{"formula": "La3N2S", "sg": "P-3m1", "xc": "GGA-PBEsol", "remark": "without LO-TO splitting", "top optical phonon [cm⁻¹]": 368}
{"formula": "orthorhombic InAlBP3", "sg": "Imm2", "xc": "GGA-PBEsol", "remark": "without LO-TO splitting", "top optical phonon [cm⁻¹]": 621}
{"formula": "CoNi4Cu5", "sg": "C2/m", "xc": "EAM (force field)", "remark": "without LO-TO splitting", "top optical phonon [cm⁻¹]": 301}
{"formula": "orthorhombic ScPtAl", "sg": "Pnma", "xc": "SevenNet-l3i5 (machine-learned potential)", "remark": "without LO-TO splitting", "top optical phonon [cm⁻¹]": 289}